the (012) twin boundary in monoclinic ZrO2 by DFT (r2SCAN) (remark: a lower structure may exist; may depend on the cell's size) → distance of closest approach between O atoms 2.49 Å, shortest oxygen-zirconium distance 1.92 Å, distance of closest approach between Zr atoms 3.21 Å